First-principles data

r2SCAN run on Zn2SnGeAs4 (space group I-4), In substituting for Sn, 1 in 5 (remark: doubtful) finished: substitutional energy = 0.0 eV
QSGW run on B4As3P (space group P-43m, #215) finished: onset of the high-absorption region (α ≥ 10/μm) = 4.082 eV, reflectance at 589 nm = 25.97 %, refractive index at 589 nm = 3.078, optical constant k at λ = 589 nm = 0.003, refractive index at 193 nm = 5.247, optical constant k at λ = 193 nm = 3.298